Mn3Co, (0001) slab, thickness ~8 Å, Ni replacing the outermost Co atoms by PBEsol -> work function Φ 5.20 eV
D022 NbAl3 in I4/mmm, Sb substituting for Al (site 1 of 2), 1 in 27 by r2SCAN -> density of electronic states g(E) within roughly 0.4 eV on either side of the Fermi level 0.227 states/eV per atom